Computed values

According to r2SCAN, (111) cleavage through a layer of substitutional Re on Rh sites in Rh in Fm-3m (4.0 Re per nm² or 1 per 4 primitive cells of the plane, neutral cell, cut between atomic planes 2.19 Å apart) (remark: r2SCAN probably overstates the clean faces' magnetism) has a cleavage stress σ at an opening of 0.25 Å (unrelaxed) of 31.9 GPa, a cleavage stress σ at an opening of 0.45 Å (unrelaxed) of 37.7 GPa, a cleavage stress σ at an opening of 0.65 Å (unrelaxed) of 35.7 GPa, a cleavage stress σ at an opening of 0.9 Å (unrelaxed) of 29.6 GPa, a cleavage stress σ at an opening of 1.4 Å (unrelaxed) of 16.5 GPa and a cleavage stress σ at an opening of 2.2 Å (unrelaxed) of 5.26 GPa.
According to LAK ΔSCF on r2SCAN geometries, an O atom (of a hydroxyl; neighbours In at 2.15 Å (which has 5 O), Zn at 2.30 Å (5 O), In at 2.42 Å (5 O); H at 0.974 Å; 0.97 Å from the defect) at interstitial H (charge +1; as a hydroxyl; nearest metals Zn at 2.6 Å, In at 2.6 Å, In at 2.7 Å, Zn at 2.9 Å and Ga at 3.2 Å) in amorphous InGaZnO4 (cooled at 270 K/ps) (remark: a learned potential made the glass; includes a lasting rearrangement of the glass; without the cell's charged background, about 0.2 eV higher per unit of positive charge) has an O 1s XPS binding energy shift vs. the mean over O atoms in the defect-free film of 1.31 eV.
According to PBEsol, the band of the bend of NH bonded to three Al (4 modes per cell) at the reacting site before the step N-H* + HfCl4 → N-HfCl3* + HCl on AlN(10-10), with one NH2 on each top Al and one H on each top N (0.9 nm² cell) has an intensity-weighted harmonic frequency ΣI_iω_i/ΣI_i of 953 cm⁻¹.
According to PBEsol, the band of the N-H stretch of hydrogen-bonded NH2 bonded to Si (the higher in wavenumber of 2 such; one mode per cell) at the reacting site after the step N-HfCl(NH2)2* + NH3 → N-Hf(NH2)3* + HCl (earlier: HfCl4 binds at N-H and loses Cl as HCl, then NH3 replaces the grafted group's Cl with NH2, releasing HCl (twice)) on β-Si$_3$N$_4$(0001) with NH$_2$ and NH coverages of 6.0 and 6.0 nm⁻² (1.5 nm² cell) (remark: not checked against measurements; the product may have lower forms) has an infrared intensity per cell for polarization perpendicular to the surface of 64 km/mol.
At the r2SCAN+rVV10 level, a single Au adatom on the Pt(100) surface shows a nearest-neighbor Pt distance at the lowest-energy site of 2.68 Å, a height above the topmost atom of the clean surface at the most stable adsorption site of 1.74 Å, a net Bader charge at the lowest-energy adsorption site of -0.02 e and a magnitude of the adatom's Hirshfeld magnetic moment (spin only) at the lowest-energy site of 0.00 μB.
At the r2SCAN level, an ordered alloy formed by replacing 1 out of every 16 Cu atoms with Si in Cu in Fm-3m (neutral Cu15Si cell of symmetry Im-3m, in tension along [110], other stresses relaxed) shows a Cauchy stress at 10% tensile strain of 4.14 GPa.
According to r2SCAN, an O atom (bonded to 2 Ga and 1 Zn; 2.67 Å from the defect) at an O vacancy with one H 2.2 Å away (charge -1; as H on metal; the missing O was bonded to 2 Ga and 1 Zn; the metals nearest to the vacant site are Ga at 1.4 Å, Ga at 1.6 Å, Zn at 2.4 Å, Ga at 2.7 Å and Zn at 3.1 Å) in a-Ga-Zn-O (cation ratio Ga:Zn = 5:1) (remark: not checked against measurements; a learned potential made the glass; metals trap two of the electrons; without the cell's charged background, about 0.2 eV higher per unit of positive charge; with the core hole its sign may differ) has an O 1s binding energy shift in the initial-state approximation, relative to the O mean in the pristine film of -0.50 eV and an O 1s binding energy shift without final-state effects, relative to the same atom in the absence of the defect of -0.33 eV.
According to r2SCAN+rVV10, an orthorhombic (Pca2_1) Hf$_{0.5}$Zr$_{0.5}$O$_2$(001) ferroelectric capacitor with W(110) electrodes at zero bias (8 cation planes thick, ordered alloy, bcc W strained to fit the film, abrupt single-domain model, polarization counted from cubic fluorite, with Sr in place of all the outermost cations and 1 O removed for each outermost cation at its top interface, polarized toward the top interface) (remark: not checked against measurements; the film became distorted at an interface) has a Φ$_n$(top interface) − Φ$_n$(stoichiometric top interface) of 0.51 eV.
At the r2SCAN molecular dynamics level, the recoil ejection of AlF from the surface of (110) surface of aluminum, initially bare, with 6.7 fluorine atoms added per square nanometer (kick along the outward normal to the group AlF as a whole with ligands that it shared with its neighbours, which has 7 Al-Al and 1 F-Al bonds to the surface and whose Al lies 3.85 Å below the highest atom, 0.90 nm² cell at 0 K, one trajectory after a recoil of 4.446 eV) shows a displacement of the most displaced slab atom as the departing AlF clears the surface of 1.58 Å.
According to HSE06 on r2SCAN geometries, an O atom (bonded to 3 In and 1 Zn; 2.53 Å from the defect) at an O vacancy (charge +2; the missing O was bonded to 4 In; nearest metals In at 2.2 Å, In at 2.5 Å, In at 2.5 Å, In at 2.6 Å and In at 3.1 Å) in amorphous In-Ga-Zn-O (In:Ga:Zn = 4:1:1) (remark: such values missed their lab check; a learned potential made the glass) has an electric quadrupole coupling constant C_Q of the O-17 nucleus of -3.81 MHz.
According to PBEsol, the C54 TiSi$_2$(001)/TiN(111) (N-terminated) coincidence interface with Ti at a substitutional Si site (one antisite atom per 1.38 nm², matched at 7:19 surface cells, rotated by 4.2°, TiN strained by -3.1% and -3.6%, with a the shortest axis and c the longest) (remark: not checked against measurements; an idealized interface, with no sites tried inside the TiN) has a segregation energy at the most stable site, relative to a substitutional site in bulk TiSi$_2$ (negative = favorable segregation) of -3.51 eV.
According to r2SCAN ΔSCF on HSE06 geometries, an O atom (bonded to 2 Si at 1.64 Å with an angle of 123°; 5.3 Å from the defect's centre; 3.8 Å into the amorphous SiO2 from the interface) at interstitial H (charge +1; at the interface) in a stack of nitrided SiO$_2$/4H-SiC(11-20) (remark: atoms' shifts narrowly missed their lab check; one small model of the interface) has an O 1s core-level shift with respect to the mean binding energy in the interior of a-SiO$_2$ without the defect of 0.46 eV.
According to r2SCAN+rVV10, F-adsorbed Ag(111) (θ = 10.4 F/nm², initially adsorbate-free surface) (0.86 nm² cell) (remark: a rebuilt layer, which a real surface needn't reach; from a provisional projection) has an initial-state average ICOHP of the back bonds to Ag left unbroken, for surface Ag that gains 1 added F neighbours of -0.61 eV and an average back-bond ICOHP to Ag after surface modification (unbroken bonds, surface Ag with 1 added F) of -0.59 eV.
According to optB88-vdW//rev-vdW-DF2, the HfSi(210) surface reaction HCHO* → HCO* + H* (Si-terminated slab, cell edges b < c < a) (remark: not checked against measurements) has a reaction energy with each species adsorbed separately of 0.24 eV.
At the r2SCAN+rVV10 level, the reaction Hf(NMe2)4 → Hf(NMe2)3* + NMe2* (dissociative adsorption) on bare (110) face of rutile SnO$_2$ (1.29 nm² cell) (remark: charge probably enters the slab's conduction band, so it's sensitive to the k-mesh and method; its electronic state is in doubt; sensitive to the slab's thickness; the saddle covers only a later part of the step) shows a R(Hf-O) in the transition-state geometry, new bond of 2.10 Å, a R(N-Sn) in the transition-state geometry, new bond of 2.17 Å, a R(Hf-N) in the transition-state geometry, bond broken of 3.98 Å and a lower bound on the magnitude of the imaginary frequency at the transition state of 900 cm⁻¹.
According to rev-vdW-DF2, NO/Ru(0001) precovered with hfac at a density of 1.3 nm⁻² (1.59 nm² cell, hfac: hexafluoroacetylacetonate) (remark: this method missed its lab check on clean surfaces; the clean surface's cell may differ in width) has a change in adsorption energy relative to the clean surface (positive = weaker binding) of -0.05 eV.
According to LAK ΔSCF on r2SCAN geometries, an O atom (neighbours Zn at 1.94 Å (which has 4 O), In at 2.14 Å (5 O), In at 2.19 Å (6 O), Zn at 2.50 Å (4 O); 2.73 Å from the defect) at interstitial H (charge -1; as H on metal; nearest metals Zn at 1.6 Å, Zn at 1.7 Å, Zn at 3.2 Å, Zn at 3.2 Å and Zn at 3.2 Å) in a-In-Zn-O (cation ratio In:Zn = 1:2) (remark: not checked against measurements; a learned potential made the glass; usually not the lowest form at this charge; without the cell's charged background, about 0.2 eV higher per unit of positive charge) has an O 1s XPS binding energy shift vs. the mean over O atoms in the defect-free film of -0.43 eV.
At the r2SCAN level, F on C's site at the C core of the 90° Shockley partial in SiC in F-43m (Burgers vector 1/6⟨112⟩, line along ⟨110⟩, glide plane (111), core structure: glide set, with the double-period reconstruction, one defect per 12.3 Å of line) (remark: an electronic state is unsure) shows a shortest interatomic distance to F at the core in charge state +1 of 1.80 Å, a Löwdin Q(F), core site, charge state +1 of -0.40 e, a core-centre distance of the minimum-energy site, charge +1 of 0.4 Å and a percentage excess in Voronoi volume, in the pristine core, at its preferred site in charge state +1 of -4.4 %.
According to B3LYP-D4/C-PCM, the first transition state in the aqueous oxidation of the Si-Si bond of SiHF-Si on an edge of a ten-atom cage cut from silicon and capped with H, as on a (100) face (a cluster model of silicon) by H2SO5 (3 further explicit waters, etchant at 1 mol/L, its parts already together, multistep oxidation; at this point: Si-O forms and H transfer) has a length of the Si–Si bond to the leaving group of 2.354 Å, an imaginary frequency magnitude of 114 cm⁻¹, a Si-O distance (forming bond) of 1.836 Å and an angle between the incoming and leaving groups at the reaction center of 96 deg.
At the PBEsol on r2SCAN geometries level, an indium-on-nitrogen substitution in TaN in P-6m2 (rich limits set by the pure elements or spontaneous vacancies, ignoring other compounds) (remark: not checked against measurements; may not be converged with the cell's size) shows an In impurity formation energy in the Ta-rich limit, referenced to bulk In of 10.77 eV and an In impurity formation energy in the N-rich limit, referenced to bulk In of 13.44 eV.
At the LAK on r2SCAN geometries level, a Zn atom (bonded to 4 O; 3.77 Å from the defect) at an O vacancy holding two H (charge 0; as two H on metals; the missing O was bonded to 4 Zn; nearest metals Zn at 1.6 Å, Zn at 2.1 Å, Zn at 2.1 Å, Zn at 2.7 Å and Zn at 3.5 Å) in a-Ga-Zn-O (cation ratio Ga:Zn = 1:5) (remark: such values missed their lab check; a learned potential made the glass; includes a lasting rearrangement of the glass; the sign means little, as η is near 1) shows an electric quadrupole interaction constant C_Q(⁶⁷Zn) of -18.0 MHz.
According to HSE06, interstitial H near the interface of nitrided SiO2 on Si(110) (5.1 Å into the amorphous SiO2 from interface 2, bonded to 1 O at charge +1, bonded to 1 Si at charge -1) (remark: one site in one model; one charge is only metastable; its depth differs with its charge; this method missed its lab check) has a 0/-1 trap level above the valence band edge of amorphous SiO$_2$ of 3.40 eV and a (0/-1) charge transition level below the CBM of amorphous SiO$_2$ of 4.07 eV.
At the DD-PBE0 on HSE06 geometries level, Be on Ga's site next to Ca on Ga's site in beta-Ga2O3 in C2/m (charge -1, spin 1/2, on the Ga site with 4 O at a mean 1.84 Å and the Ga site with 6 O at a mean 2.00 Å, about C1 symmetry, nucleus: Ga with 4 O at 1.84 to 1.87 Å, 2.92 Å from the atom with the most spin) (remark: the isotropic part lacks core polarization) shows an isotropic hyperfine parameter a(⁶⁹Ga) of -13.2 MHz and a ⁶⁹Ga anisotropic hyperfine parameter b (A∥ = a + 2b) of 0.63 MHz.
At the r2SCAN+rVV10 level, the reaction CH3* + H* → CH4(g) (recombinative desorption) at two neighbouring top atoms (Ga-CH3 and Ga-H) on otherwise hydrogen-covered Al$_{0.5}$Ga$_{0.5}$N(0001) surface (H on three top atoms in four, 1.02 nm² cell) (remark: its k-points omit Γ, so the gap may be too wide; one random arrangement of the alloy) shows an E$_{LUMO}$ − E$_{vac}$ of the slab after reaction, with any gaseous byproduct removed of -4.20 eV.